Within HSE06, a defect pair of a vacancy on the B sublattice and Mg at the B position in boron nitride (BN) (F-43m, #216) (charge -1, spin 1/2, about C1 symmetry, nucleus: N with 4 B at 1.56 to 1.58 Å, 2.43 Å from the atom with the most spin) (remark: the ground state is unsure) is found to have a ¹⁴N isotropic hyperfine coupling constant of 7.58 MHz, an axial part b of the ¹⁴N hyperfine interaction (A∥ = a_iso + 2b) of 2.72 MHz, a quadrupolar coupling constant CQ for nitrogen-14 of 0.21 MHz, an asymmetry parameter η of 0.17, an integrated spin magnetization in the atom's Voronoi volume of 0.042 electrons and a PAW-sphere s spin population of the atom of 0.003 electrons. Within PBEsol on HSE06 geometries, Pd at the Al position in aluminium nitride (AlN) (charge +2, spin 1/2, about Cs symmetry, nucleus: N with 3 Al at 1.90 to 1.95 Å and 1 Pd at 1.98 Å, 1.98 Å from the atom with the most spin, mean of 2 alike) is found to have a ¹⁴N isotropic hyperfine coupling constant of 9.67 MHz, an axial part b of the ¹⁴N hyperfine interaction (A∥ = a_iso + 2b) of 10.6 MHz, a quadrupolar coupling constant CQ for nitrogen-14 of 3.22 MHz and an integrated spin magnetization in the atom's Voronoi volume of 0.205 electrons. Within r2SCAN on HSE06 geometries, a defect pair of Hf at the Si position and Ge at the Si position in beta-trisilicon tetranitride (charge -1, spin 1/2, about C1 symmetry, nucleus: N with 3 Si at 1.72 to 1.76 Å, 3.18 Å from the atom with the most spin) (remark: this charge is never the stable one; in a test radical the isotropic part was over 25% off the all-electron value) is found to have a ¹⁴N isotropic hyperfine coupling constant of 37.6 MHz and an axial part b of the ¹⁴N hyperfine interaction (A∥ = a_iso + 2b) of 1.94 MHz. Within DD-PBE0 on HSE06 geometries, a defect pair of Fe at the Ga position and Ca at the Ga position in gallium mononitride (GaN) (charge 0, spin 2, about Cs symmetry, nucleus: N with 1 Fe at 1.82 Å, 2 Ga at 1.96 Å and 1 Ca at 2.28 Å, 1.82 Å from the atom with the most spin) is found to have a ¹⁴N isotropic hyperfine coupling constant of 3.11 MHz, an axial part b of the ¹⁴N hyperfine interaction (A∥ = a_iso + 2b) of -3.35 MHz, a quadrupolar coupling constant CQ for nitrogen-14 of 2.23 MHz and an integrated spin magnetization in the atom's Voronoi volume of -0.024 electrons.